Computed values

MoCl4→SiHCl3→H2 thermal ALD of MoSi2 on Mo/Si-terminated tetragonal MoSi2 (110) (doses: 10 Pa for 2 s then 100 Pa for 10 s then 100 Pa for 10 s, with 5 s purges) was studied in a mean-field microkinetic model on RPBE//rev-vdW-DF2 (worse than guessing on published processes) (remark: this model missed its lab check; some by-products' volatility is assumed; self-limited growth), where its net number of Mo atoms deposited per unit area per cycle at 200 °C equals 1.3 atoms/nm² and its net number of Si atoms deposited per unit area per cycle at 200 °C equals 2.6 atoms/nm².
thermal ABC-type ALD of Mo5Si3 (A = MoOCl4, B = SiCl4, C = H2) on Si-terminated Mo5Si3(110) (doses: 10 Pa for 2 s then 100 Pa for 10 s then 100 Pa for 10 s, with 5 s purges) was studied in a mean-field microkinetic model on RPBE//rev-vdW-DF2 (worse than guessing on published processes) (remark: this model missed its lab check; saturation is unsure, as dense layers rebuild the surface; no growth of Mo5Si3; that may be false, as this functional puts deposition too far uphill), where its net number of Mo atoms deposited per unit area per cycle at 200 °C equals 0.00 atoms/nm² and its net number of Si atoms deposited per unit area per cycle at 200 °C equals 0.00 atoms/nm².
thermal (non-plasma) ALD of Mo2N on the Mo/N-terminated β-Mo2N(001) surface, MoCl4 first, then H2, then NH3 (doses: 10 Pa for 2 s then 100 Pa for 10 s then 100 Pa for 10 s, with 5 s purges) was studied in a mean-field microkinetic model on rev-vdW-DF2 (worse than guessing on published processes) (remark: this model missed its lab check; the model lacks some of a nitride's states, so a lack of growth may be false; saturation is unsure, as dense layers rebuild the surface; self-limited growth, off the film's composition), where its net number of Mo atoms deposited per unit area per cycle at 400 °C equals 0.27 atoms/nm² and its net number of N atoms deposited per unit area per cycle at 400 °C equals 0.27 atoms/nm².
thermal ALD of Mo on Mo(110) from Mo((CH3)3CN)2Cl2, then AlH3(N(CH3)3) (doses: 10 Pa for 2 s then 100 Pa for 10 s, with 5 s purges) was studied in a mean-field microkinetic model on r2SCAN+rVV10//rev-vdW-DF2 (worse than guessing on published processes) (remark: this model missed its lab check; the model has no sink for the precursor's carbon, so any that stays limits growth; the cycles deposit an excess of the co-reactant's metal, with solid AlN favoured; the co-reactant alone keeps depositing its own metal; not yet steady), where its net number of Mo atoms deposited per unit area per cycle at 300 °C equals 0.0096 atoms/nm².